First-principles data

- Ge solute at the Σ5(210)[001] STGB in bcc Mo, replacing Mo at the most open boundary site, coverage of one solute atom per 0.89 nm²: r2SCAN meta-GGA (remark: this method missed its lab check) E$_{seg}$ relative to a substitutional site in bulk Mo (negative if bound) 0.01 eV
- Ti segregant at the N-terminated Mo(110)/WC-type TaN(0001) coincidence interface, solute occupying the most compressed Mo site, one per 1.05 nm², surface cells matched 15:14, rotated by 0.4°, TaN strained 1.4% and -0.7%: r2SCAN meta-GGA (remark: not checked against measurements; an idealized interface, with no sites tried inside the TaN) E$_{seg}$ relative to a substitutional site in bulk Mo (negative if bound) -0.78 eV